Simulation summary

Q: What does HSEsol give for Pd12AgSn3 [P4/mmm, no. 123]?
A: The density of electronic states g(E) within roughly 0.4 eV on either side of the Fermi level is 0.454 states/eV per atom.

Q: What does LDA give for a neutral Au vacancy in Y2AuCuSi2 [P-6m2] (24-atom cell, from the pure elements) (remark: doubtful: it includes the strain energy of another functional's geometry)?
A: The ΔE_f is 2.30 eV.

Task: estimate the GGA-PBEsol result for the (110) surface of CrCoB [Fmmm] (5.3 Å film).
Answer: magnetization M 0.14 μB per atom

Task: estimate the MS1 result for Nb2Ru(10-10) surface [P-3m1, no. 164] (11.7 Å film) (remark: doubtful: it includes the strain energy of another functional's geometry).
Answer: surface energy σ 2.80 J/m²

Q: What does EAM (force field) give for Fe3CoNi(110) surface [P4mm, no. 99] (3.5 Å film)?
A: The surface energy σ is 1.73 J/m².

Q: What does r²SCAN give for Hf2TaAu [P4/mmm, no. 123]?
A: The density of electronic states g(E) within roughly 0.4 eV on either side of the Fermi level is 0.822 states/eV per atom.

Q: What does r²SCAN give for the (100) surface of In2GaTe3 [C2/m] (19.2 Å film)?
A: The vacuum work function is 4.45 eV.

Q: What does GGA-PBEsol give for Mg3PdZn [C2/m, no. 12]?
A: The lowest zone-center optical phonon frequency (negative if imaginary) is 40.15 cm⁻¹.